DFT results

When the Σ9 (111)/(-1-15)[1-10] asymmetric tilt grain boundary in bcc Mo is calculated with RPBE (remark: the same calculation in r2SCAN missed its lab check), the grain boundary energy is 2.027 J/m². When the reaction GaH* + F* + H2(g) → GaH2* + HF(g) at a top Ga atom (originally bonded to 3 F and 2 O) on fluorinated β-Ga2O3 (010) surface with an F coverage of 11.6 nm⁻² (1.37 nm² slab cell) is calculated with HSE06-D3(BJ)//r2SCAN+rVV10 (remark: not checked against measurements; a state may be metastable; the surface is metastable, as it has a lower form), the reaction energy of the ligand's uptake is 1.34 eV. When the reaction Si-O + NH3 → Si-NH2 + H-O of one molecule with one Si-O bond in a-Si2N2O (attack at Si bearing 2 O and 2 N, leaving O attached to 2 Si with a bond angle of 89°, at one 1.67 Å bond selected for a low-energy product) is calculated with transition-state theory on r2SCAN+rVV10 (remark: not checked against measurements; a learned potential made the glass; may be several orders of magnitude too high; a higher saddle may lie on the way; no tunnelling or back reaction), the log10 of the rate constant in s⁻¹ (once the molecule is beside the bond, 25 °C) is -17.0 and the log10 of the rate per bond in s⁻¹ (in equilibrium with the gas at 1 bar, 25 °C) is -36.4. We ran transition-state theory on r2SCAN+rVV10 on the reaction [C6H4N3]H* + HfCl4 → [C6H4N3]HfCl3* + HCl at a full inhibitor layer of benzotriazole (bound by benzotriazole → C6H5N3*; 2.0 per nm²) on W(110) (clean surface) (1.48 nm² supercell, gas pressure 10 Pa) (remark: not checked against measurements; an unconfirmed saddle; with estimated vibrations) and found that its log10 of the net rate per site in s⁻¹, ignoring competing reactions (150 °C) is -4.9, its log10 of the net rate per site in s⁻¹, ignoring competing reactions (250 °C) is -2.5 and its log10 of the net rate per site in s⁻¹, ignoring competing reactions (350 °C) is -2.3. We ran LAK on r2SCAN geometries on a Zn atom (neighbours O at 1.91, 1.96, 2.11 and 2.13 Å; H at 1.68 Å; nearest metal Ga at 2.89 Å; 1.68 Å from the defect) at interstitial H (charge 0; as H on metal; nearest metals Zn at 1.7 Å, Ga at 2.0 Å, In at 2.9 Å, In at 3.0 Å and Ga at 3.2 Å) in amorphous 2:1:2 indium-gallium-zinc oxide (remark: a learned potential made the glass; the structure isn't a minimum in HSE06; the isotropic part lacks core polarization; this form is never the stable one in HSE06) and found that its isotropic ⁶⁷Zn hyperfine coupling is -11.6 MHz, its principal ⁶⁷Zn hyperfine value (smallest in size) is 10.4 MHz, its principal ⁶⁷Zn hyperfine value (middle in size) is -14.9 MHz and its principal ⁶⁷Zn hyperfine value (largest in size) is -30.4 MHz. We ran LC-ωPBE-D3(BJ)/SMD//B3LYP-D4 on the aqueous cleavage of the Si-Si bond of SiH3-SiH3 (a cluster model of silicon) by water (neat H₂O, direct path not via an adduct, 3 added explicit H₂O) (remark: this method missed its lab check) and found that its Gibbs energy of the reactant complex relative to the separated reactants (25 °C) is 17.5 kJ/mol, its Gibbs energy of the first transition state relative to the separated reactants (Si-O forms, Si-Si breaks and 2 H transfers, 25 °C) is 141.9 kJ/mol, its Gibbs energy of the intermediate relative to the separated reactants (with the bond broken and a new group on the center, 25 °C) is 121.9 kJ/mol and its Gibbs energy of the product complex relative to the separated reactants (25 °C) is -46.2 kJ/mol. When a Zn atom (bonded to 4 O at 1.90 to 2.08 Å) in amorphous 1:3:6 indium-gallium-zinc oxide (melt-quench model no. 2, without defects) is calculated with r2SCAN with semicore states (remark: such values missed their lab check; a learned potential made the glass), the quadrupole coupling C_Q of ⁶⁷Zn is 20.7 MHz. When the gas-phase reaction Pd(PMe3)3 → Pd(PMe3)2 + PMe3 is calculated with PBE0-D3(BJ) (remark: not checked against measurements), the bond dissociation enthalpy at 298 K is 87.7 kJ/mol and the reaction entropy at 298 K and 1 bar is 148 J/(mol K). We ran r²SCAN on a Mg interstitial in silicon carbodiimide nitride (Si2CN4) [Aea2, orthorhombic] (remark: this charge state isn't settled) and found that its distance from the Mg atom to its nearest neighbour, N (charge +2) is 2.14 Å, its distance from the Mg atom to its nearest neighbour, N (charge +1) is 2.04 Å, its distance from the Mg atom to its nearest neighbour, N (charge -1) is 2.08 Å, its distance from the Mg atom to its nearest neighbour, N (charge -2) is 2.04 Å and its distance from the Mg atom to its nearest neighbour, N (charge -4) is 2.22 Å. We ran rev-vdW-DF2 on the reaction Al(C2H5)Br* → AlBr* + C2H5* on Al/Sc-terminated Al3Sc(111) (remark: this method puts whole depositions too far uphill) and found that its reaction energy (each species adsorbed separately) is 0.31 eV. We ran PBEsol ΔSCF on r2SCAN+rVV10 geometries on a C atom (in C6H19N2Si, which has no bond to the surface; bonded to 3 H and N; C-N 1.46 Å) of reacted SiMe2(NMe2)2 (turned into C6H19N2Si (with H from the slab, with no bond to the surface)) on H_fcc/Ru(0001) at θ_H = 1 (θ = 0.99 nm⁻²) (remark: its lab check passed, but had no case like this; other products may be lower; the hole is probably overscreened in this small cell; a charge-transfer final state, so the main line may lie higher) and found that its core-level C 1s binding energy (from the Fermi level, calibrated to one measured line) is 286.44 eV. When the reaction CH3CHCHC* → CH2CHCHC* + H* on Rh(111) is calculated with RPBE//rev-vdW-DF2, the activation barrier from the adsorbed reactant is 0.52 eV. When the aqueous oxidation of the Si-H bond of Si(AsH2)(SiH3)(OH)-H (a cluster model of silicon with arsenic) by H2O2 (1 M etchant, +3 explicit H2O, multi-step oxidation) is calculated with PBE0-D3(BJ)/SMD//B3LYP-D4 (remark: this method missed its lab check; in ωB97M-V/SMD it lies below a neighboring minimum, so is no barrier from that side), the Gibbs energy of the first transition state relative to the separated reactants (Si-O forms and H transfer, 25 °C) is 64.1 kJ/mol. When an isolated neutral Sr–Mo atom pair (lowest-energy state found, with respect to the isolated atoms) is calculated with scalar-relativistic LDA (remark: not checked against measurements), the interaction energy (2.4 Å apart) is -0.385 eV, the interaction energy (2.6 Å apart) is -0.560 eV, the interaction energy (2.8 Å apart) is -0.747 eV and the interaction energy (3 Å apart) is -0.932 eV. When an Ir atom occupying a Ga lattice site in IGZO (InGaZnO4) [P2/m, monoclinic] (ordered cation arrangement, net magnetization 1 μB (q = +1), 2 μB (q = 0)) is calculated with r²SCAN (remark: this method missed its lab check), the transition level above valence band (+1/0) is 1.40 eV and the transition level below conduction band (+1/0) is 0.39 eV. We ran r2SCAN+rVV10//rev-vdW-DF2 on CH2NH2 adsorbed on Ni/Si-terminated NiSi(010) (axes b < a < c) (remark: the same calculation in rev-vdW-DF2 missed its lab check) and found that its formation energy (against CH4(g), NH3(g) and H2(g)) is -0.48 eV. When missing oxygen atom in amorphous In-Ga-Zn oxide with In, Ga and Zn in the atomic ratio 1:1:4 (mean over O[1In+3Zn] environments) is calculated with r²SCAN (remark: a learned potential made the glass; not checked against measurements), the energy relative to the average O site (charge +2) is -0.13 eV. We ran RPBE on Cu substituting for Al at the Σ5 (310)[001] symmetric tilt grain boundary in IrAl with the CsCl structure (1 solute atom per 0.85 nm²) (remark: not checked against measurements) and found that its segregation energy from a substitutional site in bulk IrAl (negative if bound) (most stable site) is -0.06 eV. When w-AlN:Ga with Ga at 50% of cation sites (cell and ions relaxed to zero stress, single Al24Ga24N48 SQS cell) is calculated with r2SCAN+rVV10 (remark: this method missed its lab check), the electromechanical coupling kt² is 3.2 %. When SiI2OH* → SiI2* + OH* on Si-terminated Mo3Si(110) is calculated with harmonic transition-state theory on r2SCAN+rVV10//rev-vdW-DF2 (remark: the same calculation in rev-vdW-DF2 missed its lab check on barriers), the log10 of the forward rate constant in s⁻¹ (200 °C) is 1.4, the log10 of the forward rate constant in s⁻¹ (300 °C) is 3.3, the log10 of the forward rate constant in s⁻¹ (400 °C) is 4.7 and the log10 of the backward rate constant in s⁻¹ (300 °C, per site at unit coverages) is 7.5. When the intermediate in the aqueous cleavage of the Si-N bond of Si(OH)-NH at a corner of the cage Si4(NH)6, whose other corners bear H (a cluster model of silicon nitride) by acid hydrolysis with H3O⁺ (3 further explicit waters, etchant at 1 mol/L, associative path; at this point: adduct) is calculated with ωB97M-V/SMD//B3LYP-D4, the Si-N Wiberg bond order (bond to the leaving group) is 0.40, the intrinsic atomic orbital charge on the central Si is 1.77 e and the intrinsic atomic orbital charge on the leaving N is -0.95 e. We ran ωB97M-V/SMD//B3LYP-D4 on the aqueous cleavage of the Si-Si bond of SiH(OSiH3)(SiH3)-SiH3 (a cluster model of silicon's native oxide) by F⁻ (3 added explicit waters, c(etchant) = 1 mol/L, along the associative path) (remark: this method missed its lab check; no saddle was found, so a constrained structure stands in for it) and found that its electronic energy of the first transition state relative to the separated reactants (Si-F forms) is -22.1 kJ/mol, its electronic energy of the second transition state relative to the separated reactants (Si-Si breaks) is -3.7 kJ/mol and its electronic energy of the third transition state relative to the separated reactants (Si-O forms) is -3.2 kJ/mol. We ran scalar-relativistic ωB97M-V on an isolated pair of neutral Mg and As atoms (lowest electronic state found, relative to the separate atoms) (remark: not checked against measurements) and found that its interaction energy (0.5 Å apart) is 800.2 eV, its interaction energy (0.6 Å apart) is 470.9 eV, its interaction energy (0.7 Å apart) is 276.9 eV, its interaction energy (0.8 Å apart) is 164.7 eV, its interaction energy (0.9 Å apart) is 101.9 eV and its interaction energy (1 Å apart) is 65.86 eV. We ran ωB97M-V//ωB97X-D3(BJ) on the reaction SnH2(NH2)⁺(g) → SnH(NH2)(g) + H⁺(g) (remark: not checked against measurements) and found that its dissociation energy at 0 K is 8.03 eV. When gaseous HfH2Cl2 (name: dichlorodihydridohafnium) is calculated with PBE0-D3(BJ)//ωB97X-D3(BJ) (remark: not checked against measurements), the vertical ionization energy is 10.96 eV, the adiabatic ionization energy (the cation is rearranged) is 9.03 eV, the vertical electron affinity is 0.69 eV, the adiabatic electron affinity is 0.89 eV and the anion vertical detachment energy is 1.48 eV. We ran scalar-relativistic r2SCAN on an isolated neutral Ca–V atom pair (lowest electronic state obtained, classical binary collision, repulsive part of the potential only, calcium on vanadium at rest, incident energy in the lab frame) (remark: not checked against measurements) and found that its nuclear stopping cross section (at 179 eV) is 285 eV Å², its nuclear stopping cross section (at 536 eV) is 497 eV Å², its nuclear stopping cross section (at 1787 eV) is 850 eV Å² and its nuclear stopping cross section (at 5360 eV) is 1190 eV Å². We ran HSE06 on a H interstitial in carbon (C) [Fd-3m, cubic] (defect charge of -1) (remark: from a small supercell, whose images affect the defect strongly) and found that its distance from H to C (the 2 nearest C) is 1.15 Å, its stretching force constant between H and C (the 2 nearest C) is 2.9 eV/Å², its distance from H to C (the 3rd to 8th nearest C) is 1.99 Å and its stretching force constant between H and C (the 3rd to 8th nearest C) is 4.6 eV/Å². When the band of the antisymmetric Si-H stretch of SiH2 bonded to Si (one mode per cell) at the reacting site after the step Si2H6(g) → Si2H5* + H* (at the two atoms of one dimer (bare Si and bare Si)) on clean Si0.75Ge0.25(001)-2×1 (2.4 nm² per periodic cell) is calculated with PBEsol (remark: not checked against measurements; the product may have lower forms; rough, from few k-points), the infrared intensity (per cell, summed over both in-plane directions) is 41 km/mol. When the reaction O-[C3H9Si]* + HfCp2Me2 → O-Hf(C5H5)2Me* + [C3H9Si]Me (HfCp2Me2 = bis(cyclopentadienyl)dimethylhafnium) at a full inhibitor layer of (dimethylamino)trimethylsilane (bound by SiMe3(NMe2) + H* → SiC3H9* + C2H7N; 2.5 per nm²), less one molecule per cell, on amorphous HfO2 with 6.7 OH per 100 Å² of surface (in-plane cell area 1.19 nm²) is calculated with r2SCAN+rVV10 (remark: an unconfirmed saddle; one patch of a glass that a learned potential made), the reacting Si-C distance at the transition state is 2.47 Å, the reacting Hf-O distance at the transition state is 2.34 Å, the reacting Si-O distance at the transition state is 1.75 Å and the reacting Hf-C distance at the transition state is 2.44 Å. When the reaction AlH3(N(CH3)3)* → AlH3* + N(CH3)3* on Al-terminated θ-CuAl2(001) precovered with 2.2 acac per nm² (1.83 nm² cell, acac: acetylacetonate) is calculated with RPBE//rev-vdW-DF2 (remark: the surface itself rearranges; the layer rearranges into a higher form than its reference, and a lower one may exist; the layer has a lower arrangement that the search missed; only an estimate, as no saddle converged; the reactant is unbound in this method, so this means little), the activation barrier from the adsorbed reactant is 0.44 eV. We ran PBEsol on ZrO2:Ce (Pca2₁, Ce on 6.25% of cation sites) ((111) film, equibiaxial strain +3%, one SQS realization (Zr30Ce2O64), lowest unconstrained path found for polarization switching in 32 f.u.) (remark: not checked against measurements; its saddle is one of uniform reversal) and found that its switching barrier is 1.7 meV per formula unit. We ran r²SCAN on a self-supporting film (orientation (100), thickness 0.43 nm) of dimolybdenum nitride (Mo2N) [I41/amd, tetragonal] (2 ML thick) (remark: not checked against measurements) and found that its excess energy over the bulk crystal (0 K) is 0.686 eV/atom and its excess energy per nominal surface area (0 K) is 1.96 J/m².